First-principles data

Calculations on Mg2Rh2P [P4/mbm] with r²SCAN yield a DOS within ~0.2 eV of EF of 0.432 states/eV per atom. With r²SCAN, we obtain for Sc2Mg [Cmcm] a DOS within ~0.2 eV of EF of 1.317 states/eV per atom. Calculations on Ti3Si [I4/mmm] (fixed Ti3Ge cell) with HSE yield a DOS within ~0.2 eV of EF of 0.601 states/eV per atom and an average vF of 3.567 10⁵ m/s. Calculations on rutile-type ruthenium oxide with GGA-PBEsol (remark: doubtful: the average over energy may be far from the value at the Fermi level itself, and can even change the other way) yield a DOS within ~0.2 eV of EF of 0.587 states/eV per atom. Calculations on YTiIr2 [P4/mmm] with SCAN+rVV10 yield a DOS within ~0.2 eV of EF of 0.731 states/eV per atom and an average vF of 3.292 10⁵ m/s. With LDA, we obtain for B2 VRu [Pm-3m] (-3% biaxial strain in the (111) plane, other dimensions held) a DOS within ~0.2 eV of EF of 1.478 states/eV per atom and an average vF of 3.285 10⁵ m/s. With HSE, we obtain for CuGaGe [F-43m] a DOS within ~0.2 eV of EF of 0.267 states/eV per atom and an average vF of 13.21 10⁵ m/s. Calculations on HfSeTe [P3m1] (at 3 GPa) with HSE yield a DOS within ~0.2 eV of EF of 0.077 states/eV per atom. With LAK, we obtain for Ca4Pt [Pm-3m] (fixed Ca4Ni cell) a DOS within ~0.2 eV of EF of 0.601 states/eV per atom. With r²SCAN, we obtain for InScCu2O2Te2 [P4mm] (at 5 GPa) a DOS within ~0.2 eV of EF of 0.217 states/eV per atom. With r2SCAN+rVV10, we obtain for LiTcCl6 [C2/m] a DOS within ~0.2 eV of EF of 1.153 states/eV per atom, a VRH shear modulus G of 11.50 GPa, a Young's modulus (Voigt–Reuss–Hill average) of 29.08 GPa and a Voigt-Reuss-Hill Poisson ratio ν_VRH of 0.265. With LDA, we obtain for CdCuSb2 [Amm2] a DOS within ~0.2 eV of EF of 0.345 states/eV per atom and an average vF of 9.613 10⁵ m/s. Calculations on PdNiSn4 [P4/mmm] with r2SCAN+rVV10 yield a DOS within ~0.2 eV of EF of 0.396 states/eV per atom. Calculations on Be5Pd [F-43m] with r²SCAN yield a DOS within ~0.2 eV of EF of 0.141 states/eV per atom, a direction-averaged ωp of 3.247 eV and a mean ρ0 × λ over crystal directions of 24.61 10⁻¹⁶ Ω m². With HSE, we obtain for LaCuGe [P-6m2] a DOS within ~0.2 eV of EF of 0.458 states/eV per atom and an average vF of 2.749 10⁵ m/s. Calculations on ZrTaW2Ge2 [P4mm] (fixed ZrTaV2Ge2 cell) with HSE yield a DOS within ~0.2 eV of EF of 0.401 states/eV per atom. Calculations on Mg2Hf2Zr [I4/mmm] with r2SCAN+SOC yield a DOS within ~0.2 eV of EF of 0.657 states/eV per atom. With WC, we obtain for TaHfInC [P-3m1] a DOS within ~0.2 eV of EF of 0.271 states/eV per atom. Calculations on Hf3SiC [Pm-3m] with BEEF-vdW yield a DOS within ~0.2 eV of EF of 0.737 states/eV per atom. Calculations on W3Nb [Pm-3n] with MS-B86bl (remark: doubtful) yield a DOS within ~0.2 eV of EF of 0.661 states/eV per atom. Calculations on La4Ag3Zn [P4/mmm] (pressure: 8 GPa) with vdW-DF3-opt2 yield a DOS within ~0.2 eV of EF of 0.991 states/eV per atom. Calculations on Ni2AgGa2 [P-3m1] with LAK yield a DOS within ~0.2 eV of EF of 0.442 states/eV per atom. With r²SCAN, we obtain for ScGaAl [P-6m2] a DOS within ~0.2 eV of EF of 0.359 states/eV per atom, an average vF of 5.874 10⁵ m/s, a direction-averaged ωp of 4.705 eV, a free-carrier plasma energy in the ab plane of 3.913 eV, a Drude plasma energy ħω_p along the c axis of 5.982 eV and a mean ρ0 × λ over crystal directions of 15.30 10⁻¹⁶ Ω m². Calculations on Hf3ZrB2S2 [P3m1] with GGA-PBEsol yield a DOS within ~0.2 eV of EF of 0.412 states/eV per atom, a VRH shear modulus G of 114.7 GPa, a Young's modulus (Voigt–Reuss–Hill average) of 277.4 GPa, an elastic constant C11 of 288.4 GPa, an elastic constant C12 of 86.47 GPa and an elastic constant C13 of 92.63 GPa.